First-principles data

| crystal | space group | case | method | remark | result |
|---|---|---|---|---|---|
| the aqueous cleavage of the Si-Br bond of Si(SiH3)3-Br (a cluster model of silicon after a halogen's etch) by HO2⁻ (keeping its O-O bond) | - | 3 further explicit waters, etchant at 1 mol/L, associative path | ωB97M-V/C-PCM//B3LYP-D4 | this method missed its lab check; no saddle was found, so a constrained structure stands in for it | Gibbs free energy of the first transition state (Si-O bond formation) relative to the separated reactants at 25 °C 23.8 kJ mol⁻¹; free energy of the second transition state (Si–Br bond breaking) relative to the isolated reactants at 25 °C -80.7 kJ mol⁻¹ |
| RuO4 adsorbed on GaN(0001) with NH2 on 3/4 of the top Ga atoms and NH3 on the remaining 1/4 | - | undissociated, 0.95 molecules/nm² | rev-vdW-DF2//r2SCAN+rVV10 | not checked against measurements; the gap nearly closes, so it's sensitive to the cell and method; the slab has an unscreened polarization field | adsorption energy, defined as E(adsorbate/surface) − E(surface) − E(free adsorbate) -0.35 eV |
| amorphous In-Ga-Zn oxide (In:Ga:Zn = 3:2:1) | - | In atom (bonded to 5 O; 3.33 Å from the defect) at interstitial H (charge -1; as H on metal; nearest metals Ga at 1.7 Å, Ga at 1.9 Å, Ga at 2.8 Å, Ga at 2.9 Å and In at 3.3 Å) | DFT-r2SCAN | not checked against measurements; a learned potential made the glass; usually not the lowest form at this charge; without the cell's charged background, about 0.2 eV higher per unit of positive charge; with the core hole its sign may differ | initial-state In 1s core-level shift (CLS) from the mean In binding energy in the defect-free film -0.04 eV; In 1s BE shift (initial state only, same atom, defective minus pristine) -0.03 eV |
| SiH3Cl adsorbed on Ru/Si-terminated CsCl-type RuSi(110) precovered with 2.1 tmm per nm² | - | 0.97 nm² cell, tmm: trimethylenemethane | rev-vdW-DF2 | this method missed its lab check on clean surfaces; it may split as it lands | energy of adsorption (negative = exothermic) -1.75 eV |
| single Sb adatom at a close-packed step on the Ir(100) surface | - | - | r2SCAN+rVV10 | not checked against measurements | adsorption energy of the adatom attached to the step from the lower terrace, free-atom reference (negative = bound) -5.831 eV |
| Ge(100)-(2×1) with one SH and one H per dimer, all SH on the same side of the dimer row | - | reaction S-H* + InMe3 → S-InMe2* + CH4 (first ligand exchange), slab model with a 1.28 nm² lateral cell | transition-state theory on ωB97M-V//r2SCAN+rVV10 with a CCSD(T) cluster correction | r2SCAN+rVV10 missed its lab check on barriers | common logarithm of the barrier-crossing frequency per free site, in s⁻¹, from the gas at 1 Torr and 100 °C -1.7; common logarithm of the barrier-crossing frequency per free site, in s⁻¹, from the gas at 1 Torr and 200 °C -1.5; common logarithm of the barrier-crossing frequency per free site, in s⁻¹, from the gas at 1 Torr and 300 °C -1.3; common logarithm of the barrier-crossing frequency per free site, in s⁻¹, from the gas at 1 Torr and 400 °C -1.2; log10 k (s⁻¹) for barrier crossing from the adsorbed state, 100 °C 2.2; log10 k (s⁻¹) for barrier crossing from the adsorbed state, 200 °C 4.4 |
| octafluorocyclobutane adsorbed on amorphous Al2O3 with 7.2 F per nm² | - | coverage 0.90 per nm², intact | RPBE-D3//r2SCAN+rVV10 | not checked against measurements; one small patch, and a learned potential made the glass; the surface is metastable, as it has a lower form | adsorption energy, defined as E(adsorbate/surface) − E(surface) − E(free adsorbate) -0.28 eV |
| tungsten silicide | No. 139 | S bound to the Si vacancy, S adjacent to 5 W and 9 Si, including the cost of creating the Si vacancy, relative to gas-phase S2 and pure silicon | RPBE on rescaled r2SCAN geometries | not checked against measurements; vacancy energies converge slowly with the cell's size in this crystal | solution energy E_sol excluding zero-point energy 1.65 eV; energy of solution corrected for zero-point vibrations using r2SCAN frequencies 1.69 eV |
| amorphous In-Ga-Zn-O (In:Ga:Zn = 2:1:1) | - | Zn atom (bonded to 4 O; 3.49 Å from the defect) at an O vacancy holding one H (charge -1; as H on metal; the missing O was bonded to 1 In and 2 Ga; nearest metals Ga at 1.9 Å, Ga at 2.0 Å, In at 2.3 Å, In at 3.0 Å and Zn at 3.5 Å) | DFT-r2SCAN | such values missed their lab check; a learned potential made the glass; it may ionize in a larger cell; metals trap two of the electrons, and in HSE06 such forms are almost never as stable as charge +1 | ⁶⁷Zn NMR quadrupolar coupling parameter C_Q 35.3 MHz; quadrupole asymmetry parameter η 0.72 |
| rhombohedral yttrium oxide fluoride | No. 166 | P_{Y}, best-case growth conditions for incorporation, μ_P = 0 eV and μ_Y = -3.99 eV with the elemental standard states as zero | r2SCAN with HSE06 band edges | not checked against measurements | formation energy in the -1 charge state with the Fermi level at the valence band maximum 8.36 eV; formation energy in the -2 charge state with the Fermi level at the valence band maximum 13.32 eV |
| monoclinic zirconium oxide | - | La_{Zr}-Si_{Zr}, most stable configuration of each charge state | DFT-r2SCAN | not checked against measurements | minimum principal component of the elastic dipole tensor, charge state -1, Fermi level at the valence band maximum (positive for expansion) -0.1 eV; intermediate principal component of the defect elastic dipole in charge state -1, Fermi energy at the valence-band maximum, positive for a defect that expands the host 18.0 eV; P1 in the -1 charge state for EF = Ev (elastic dipole principal values ordered P1 ≥ P2 ≥ P3, positive for dilatation of the crystal) 21.6 eV |
| gaseous AlH3(PMe3) | - | name: trihydrido(trimethylphosphine)aluminium | G0W0@ωB97X-D3(BJ)//ωB97X-D3(BJ) | not checked against measurements | electron binding energy of occupied level 8, numbered downward from the highest with degenerate levels taken together 16.2 eV; electron binding energy of occupied level 9, numbered downward from the highest with degenerate levels taken together 18.8 eV; electron binding energy of occupied level 10, numbered downward from the highest with degenerate levels taken together 23.4 eV; electron binding energy of occupied level 11, numbered downward from the highest with degenerate levels taken together 25.2 eV |